Mg8CoGa2 (C2/m) was studied in DFT-r2SCAN, where its average Bader charge of Mg equals 1.37 e, its average Bader charge of Co equals -4.50 e and its average Bader charge of Ga equals -3.24 e. Hf2Co3Zn (R-3m) was studied in DFT-r2SCAN, where its ρλ along the worst axis equals 14.2 ×10⁻¹⁶ Ω m² and its spin polarisation of the current equals 42 %. Within DFT-r2SCAN, Pt2GaSn (P-6m2) is found to have a reflectivity at 450 nm of 49 %, a reflectivity at 550 nm of 59 %, a reflectivity at 633 nm of 59 % and a reflectivity at 650 nm of 59 %. Within DFT-r2SCAN, Zr2Co3Ir (R-3m) is found to have a calculated energy band gap of 0.00 eV. MgSO4·11H2O (P-1) was studied in r²SCAN + SOC, where its r2SCAN band gap with spin-orbit coupling equals 5.86 eV. MgCoAs (Pnma) was studied in DFT-r2SCAN, where its shortest Co–As bond length equals 2.36 Å and its shortest Mg–Co bond length equals 2.72 Å. Within DFT-r2SCAN, ScHf2Rh2 (Cmcm) is found to have a scandium 3d density of states at the Fermi energy per eV per scandium atom of 0.50, a hafnium 5d density of states at the Fermi energy per eV per hafnium atom of 0.66 and a rhodium 4d density of states at the Fermi energy per eV per rhodium atom of 0.40. Fe2Co5AlB2 (P4/mbm) was studied in DFT-r2SCAN, where its magnetic moment equals 1.05 μ_B/atom.